Calculated properties

Formula & System & Method & Remark & low-temperature edge of the ALD window for temperatures scanned from 50 to 400 °C [°C] \\
\hline
ruthenium thermal ALD on the Ru(10-11) surface by alternating Ru(CHD)(CO)3 and O2 pulses & doses: 10 Pa for 2 s then 100 Pa for 10 s, with 5 s purges, chd: 1,3-cyclohexadiene & a mean-field microkinetic model on r²SCAN+rVV10//rev-vdW-DF2 (worse than guessing on published processes) & this model missed its lab check; the precursor already loosens a ligand as it lands; the model has no sink for the precursor's carbon, so any that stays limits growth; saturation is unsure, as dense layers rebuild the surface & 100 \\